Computed values

crystal  space group  functional  result
SrCuScS3  Cmcm  r²SCAN  calculated density 4.03 g/cm3; energy above the convex hull of competing phases -46 meV/atom; cohesive energy Ec 4.96 eV atom⁻¹
Ti2Zn  R3m  r²SCAN+D4  calculated density 5.43 g/cm3; energy above the convex hull of competing phases 170 meV/atom; density of states at the Fermi energy 0.72 per eV per atom
Zr6CuIn2  P-62m  r²SCAN  calculated density 7.09 g/cm3; cohesive energy Ec 4.99 eV atom⁻¹; density of states at the Fermi energy 1.041 per eV per atom
arsenic(V) chloride  I41/amd  r²SCAN+D3  calculated density 2.35 g/cm3
CrSbO4  I41md  HSE06  HSE06 band gap reduction on ferromagnetic spin alignment 0.10 eV; HSE06 band gap in the ferromagnetic state 2.65 eV
Cs2Mo6O19  Fm-3m  r²SCAN  volume per atom 17 Å3/atom
NpOF2  P63/mmc  r²SCAN+rVV10  computed direct band gap 1.02 eV
K6Ni2O7  P-1  r²SCAN  net magnetic moment μ 0.0 μ_B/atom